Calculated properties

Compound	Space group	System	Method	⁶⁹Ga nuclear quadrupole coupling eQV_zz/h [MHz]	∫(ρ↑ − ρ↓) dV over the atom's Voronoi cell [electrons]
wurtzite GaN	P63mc	B on Ga's site next to a vacancy of Ga, charge -2, spin 1/2, about C1 symmetry, nucleus: Ga with 4 N at 1.93 to 1.99 Å, 1.99 Å from the atom with the most spin	PBEsol on HSE06 geometries	15.0	-0.003